bare W(110) versus amorphous SiO2 with 4.1 OH per nm², initial uptake of AlCl3 with no inhibitor, precursor at 10 Pa | transition-state theory on optB88-vdW//r²SCAN+rVV10 (no better than guessing on published processes) (remark: r2SCAN+rVV10 missed its lab check on sticking probabilities; first steps on ideal surfaces, not a film's selectivity; one patch of a glass that a learned potential made; the reference surface relaxed to a lower form; the slab has a lower form; this approach missed its lab check on selectivity; uptake on SiO2 may be too high; uptake on W(110) may be too high) | base-10 logarithm of the uptake rate on W(110) relative to SiO2 at 150 °C 0.0 | base-10 logarithm of the uptake rate on W(110) relative to SiO2 at 250 °C 0.0 | base-10 logarithm of the uptake rate on W(110) relative to SiO2 at 350 °C 0.0